r2SCAN+rVV10 with HSE06 band edges predicts that SiO₂ (100) [P4₁2₁2] contacted by PtSb (101̄0) (remark: this method failed a lab check: a barrier's change between two metals on one substrate) has an n-SBH of 3.66 eV and a p-SBH of 3.89 eV.
r2SCAN+rVV10 with HSE06 band edges predicts that cubic PbTiO₃ (100) contacted by WSi₂ (001) (remark: this method failed a lab check: a barrier's change between two metals on one substrate) has an n-SBH of 0.14 eV and a p-SBH of 2.57 eV.
r2SCAN+rVV10 with HSE06 band edges gives the In (101)/YTaO₄ (010) (M′-fergusonite structure) interface an n-SBH of 1.13 eV.
r2SCAN+rVV10 with HSE06 band edges predicts that AuI (001) contacted by monoclinic MoTe₂ (001) (remark: this method failed a lab check: a barrier's change between two metals on one substrate) has an n-SBH of 1.72 eV and a p-SBH of 0.38 eV.
r2SCAN+rVV10 with HSE06 band edges predicts that I4/mmm Pa(101) on Fm-3m Rb2Te(111) (remark: this method failed a lab check: a barrier's change between two metals on one substrate) has an n-SBH of -0.05 eV and a p-SBH of 2.57 eV.
r2SCAN with HSE06 band edges gives a TaC/CdTe (110) Schottky contact (remark: this method failed a lab check: a barrier's change between two contacts on one III–V crystal; this method failed a lab check: a barrier's change between two nitrides or other such compounds on Si or Ge) an n-SBH of -0.21 eV and a p-SBH of 1.45 eV.
r2SCAN with HSE06 band edges gives a Be/CdS (0001) Schottky contact (remark: this method failed a lab check: a barrier's change between two contacts on one III–V crystal; this method failed a lab check: a barrier's change between two nitrides or other such compounds on Si or Ge) an n-SBH of -0.22 eV and a p-SBH of 2.39 eV.
r2SCAN with HSE06 band edges gives Co2Si on Si(001), with segregated Bi (remark: this method failed its lab check) an n-SBH of 0.46 eV and a p-SBH of 0.66 eV.